Formula & Symmetry & Theory & Result \\
\hline
Bi4 Cu4 O32 Te1 W7 & P1 & HSE06 & total magnetic moment per atom 0.00 μB/atom \\
Zr3C2 & P-3m1 & r2SCAN & largest atom-resolved magnetic moment 0.07 μ_B; spontaneous magnetization 0.00 T; modulus of the electron spin polarization P(E$_{F}$) 0.00 %; E(lowest non-FM order) − E(FM) -6.1 meV per magnetic atom \\
Ba4VN4 & P-1 & HSE06 & calculated smallest valence-to-conduction band separation at the same k-point 0.47 eV \\
Ba15MnP48 & P1 & r2SCAN+rVV10 & mean atomic volume 24.8 Å³/atom \\